Calculations on one additional Rh atom in a low-density amorphous SiO₂ network (lowest-energy site per supercell, averaged over supercells) with HSE06 on r²SCAN geometries (remark: not checked against measurements; the glass is a bond-switching model) yield a (2+/+) double donor level above the valence band of 1.33 eV, a (+/0) donor level above the valence band of 4.27 eV and a (0/-) acceptor level above the valence band of 5.70 eV.

Calculations on a Ga atom (bonded to 5 O at 1.87 to 2.02 Å) in amorphous In-Ga-Zn-O (In:Ga:Zn = 1:3:2) (quenched structure 8, no defects) with r2SCAN (remark: such values missed their lab check; a learned potential made the glass) yield a ⁷¹Ga C_Q of 9.8 MHz and a quadrupole asymmetry parameter η of 0.73.

With G0W0@ωB97X-D3(BJ)//ωB97X-D3(BJ), we obtain for gaseous Zr(CH2tBu)Cl3 (name: trichloro(neopentyl)zirconium) (remark: not checked against measurements) an ionization energy of occupied level 13, counted from the highest, degenerate levels grouped of 18.1 eV, an ionization energy of occupied level 14, counted from the highest, degenerate levels grouped of 21.7 eV, an ionization energy of occupied level 15, counted from the highest, degenerate levels grouped of 22.6 eV, an ionization energy of occupied level 16, counted from the highest, degenerate levels grouped of 24.4 eV, an ionization energy of occupied level 17, counted from the highest, degenerate levels grouped of 26.0 eV and an ionization energy of occupied level 18, counted from the highest, degenerate levels grouped of 38.2 eV.

With r²SCAN+rVV10, we obtain for the reaction Mg-O + HCl → Mg-Cl + H-O of one molecule with one Mg-O bond in amorphous MgSiO3 (at one 1.88 Å bond picked for a low product, with the attacked Mg bonded to 4 O, and the leaving O to 1 Si and 2 Mg at angles of 118° and 119° to the bond, in the product) (remark: a learned potential made the glass; other bonds change too; the molecule splits at another bond first; the attacked bond doesn't fully break) a Bader charge on the attacked Mg atom of 1.71 e, a Bader charge q(O) of the leaving atom of -1.52 e, a Bader charge of the molecule-derived Cl of -0.83 e and a Bader charge of the transferred hydrogen of 0.67 e.

With ωB97M-V/SMD//B3LYP-D4, we obtain for the breaking of the Si-O bond in a cluster model of SiO₂, Si(OH)₂F-OSi(OH)₃, on reaction with F⁻ in the aqueous phase (6 additional explicit water molecules, 1 M etchant, associative mechanism) (remark: this method missed its lab check) a free energy of activation ΔG_act (25 °C, max. rise from reactants or any prior minimum) of 60.2 kJ mol⁻¹, a log10(k_Eyring/s⁻¹) per bond at 25 °C with 1 mol/L etchant of 2.3 and a log k2 (Eyring, per bond, k2 in M⁻¹ s⁻¹, 25 °C, infinite dilution) of 5.9.

With r2SCAN, we obtain for Ca_Zn at the (111) intrinsic stacking fault in cubic ZnS (zinc sulfide) (space group F4̄3m) (in the q = 0 charge state) (remark: not checked against measurements) an E_seg at the site nearest the fault plane, negative for binding of -0.094 eV and a Δγ per 1% of sites (dilute random solution estimate) of -2.0 mJ/m².

Calculations on the reaction CCHCH₂CHCCHCHC* + O* → CCHCHCHCCHCHC* + OH* on the Pt(111) surface with harmonic transition-state theory on RPBE//rev-vdW-DF2 yield a log10(kf/s⁻¹) at 200 °C, per site at unit coverages of -0.7, a log10(kf/s⁻¹) at 300 °C, per site at unit coverages of 1.8, a log10(kf/s⁻¹) at 400 °C, per site at unit coverages of 3.5 and a log10 of the backward rate constant in site⁻¹ s⁻¹ at 300 °C and unit coverages of 2.6.

Calculations on a Ga atom (bonded to 4 O; 2.50 Å from the defect) at an O vacancy with one H 2.7 Å away (charge -1; as H on metal; the missing O was bonded to 1 In, 1 Ga and 1 Zn; the metals nearest to the vacant site are Zn at 1.8 Å, In at 1.8 Å, In at 2.8 Å, In at 2.9 Å and Ga at 3.1 Å) in amorphous In-Ga-Zn-O (In:Ga:Zn = 4:2:3) with LAK on r²SCAN geometries (remark: such values missed their lab check; a learned potential made the glass; metals trap two of the electrons, and in HSE06 such forms are almost never as stable as charge +1; the sign means little, as η is near 1) yield a ⁷¹Ga C_Q of 14.7 MHz.

Calculations on a free pair of neutral rhenium and osmium atoms (zero of energy at infinitely separated atoms, lowest electronic state obtained) with scalar-relativistic CCSD(T) (remark: not checked against measurements; lacks spin-orbit coupling, which matters here) yield an E_int at R = 1.1 Å of 172.7 eV, an E_int at R = 1.2 Å of 103.6 eV, an E_int at R = 1.3 Å of 60.97 eV, an E_int at R = 1.4 Å of 34.66 eV, an E_int at R = 1.5 Å of 18.55 eV and an E_int at R = 1.6 Å of 8.810 eV.

With PBEsol on HSE06 geometries, we obtain for the beryllium–nitrogen complex (Be_Si–N_C) in 4H-SiC (4H polytype, charge 0, spin 1/2, on the hexagonal site of C and the hexagonal site of Si, about Cs symmetry, nucleus: N with 3 Si at 1.85 Å and 1 Be at 1.89 Å, part of the defect, 3.25 Å from the atom with the most spin) an isotropic ¹⁴N hfcc of -0.07 MHz, a nitrogen-14 anisotropic hyperfine parameter (A∥ − a)/2 of 0.53 MHz, a ¹⁴N nuclear quadrupole coupling constant of -1.11 MHz and a Voronoi atomic spin population ρ of 0.009 electrons.

Calculations on a lone Hf ad-atom directly on AlN(101̄0), with no layer in between with rev-vdW-DF2 (remark: the same calculation in r2SCAN+rVV10 missed its lab check on metal adatoms; the adatom is metastable, as it's lower once it enters or rearranges the surface) yield an adatom binding energy relative to the free atom (negative = bound) of -4.829 eV.

Calculations on the nitrogen–tin complex (N_Ge–Sn_Ge) in Ge-I (ground-state configuration in each charge state) with r2SCAN yield a lowest eigenvalue of the elastic dipole tensor in charge state 0 (positive for lattice expansion) of -5.5 eV, a median of the three elastic dipole tensor eigenvalues for the defect with charge 0 (positive when the crystal tends to expand) of -4.9 eV and a largest eigenvalue of the defect force-dipole tensor at charge 0 (positive when the defect expands the lattice) of -4.9 eV.